[r²SCAN+rVV10] Na(100) (Im-3m)/LaSe(100) (Fm-3m) stack: work of separation = 0.569 J/m², shortest distance across = 2.85 Å, contact potential = 0.349 eV
[r²SCAN+rVV10] C2/c Y2MoO6(100) on Fm-3m CeO2(110): work of separation = 0.995 J/m², shortest distance across = 2.20 Å, interface dipole = 1.85 eV
[r²SCAN+rVV10] TiGa3(101) (I4/mmm)/MgCO3(10-14) (R-3c) stack (remark: this method failed a lab check: work of separation): work of separation = 0.446 J/m²
[r²SCAN+rVV10] WSe2(0001) (P6_3/mmc)/MgGeN2(010) (Pna2_1) stack: work of separation = 0.362 J/m², shortest distance across = 3.05 Å, interface dipole = -0.135 eV